First-principles data

crystal; symmetry; case; theory; remark; near-Fermi-level density of states (DOS, window half-width ≈ 0.4 eV) [states/eV per atom]
Na3HgF6; R3; -; GGA-PBEsol; doubtful: the average over energy may be far from the value at the Fermi level itself, and can even change the other way; 0.549
Pt6AuIn; P4/mmm; -; GGA-PBEsol; -; 0.853
Ti2NbMo5; I4/mmm; neutral Mo vacancy (next to 2 Mo, 2 Nb and 4 Ti), 32-atom cell; r²SCAN; -; 1.001
Sb3AsTe3; C2/m; neutral Sb-on-As antisite, 42-atom cell; optPBE-vdW; -; 0.181